First-principles data

Compound  System  Method  Remark  Isotropic component of the aluminum-27 hyperfine interaction [MHz]  Axial part b of the aluminum-27 hyperfine interaction (A∥ = A_iso + 2b) [MHz]
AlN  substitutional Os impurity at the Al site, charge -2, spin 3/2, about C3v symmetry, nucleus: Al with 4 N at 1.87 to 1.90 Å, 5.22 Å from the atom with the most spin, mean of 6 alike  HSE  the isotropic part lacks core polarization  3.09  0.28
corundum (Al₂O₃)  substitutional Ca impurity at the Al site adjacent to a substitutional Si impurity at the Al site, charge +1, spin 1/2, about C1 symmetry, nucleus: Al with 6 O at 1.80 to 2.18 Å, 2.18 Å from the atom with the most spin  r2SCAN on HSE06 geometries  the isotropic part lacks core polarization  -18.2  0.32